crystal; symmetry; theory; volume [Å³/atom]
Lu-Pt-Pd-Bi compound Lu₃Pt₂PdBi₃; Imm2; DFT (PBE); 25.0
CsLaTi2S6; P-6m2; PET-OMat-S (machine-learned potential); 22.4